DFT results

According to r2SCAN+rVV10, Ba2LaRh (space group P4/nmm) has an E_form of -0.33 eV per atom.
At the MACE-MPA-0 (machine-learned potential) level, the (001) surface of tetragonal Ir4NiRu4 (space group I4/mmm) (5.6 Å film) shows an E_surf of 2.89 J m-2.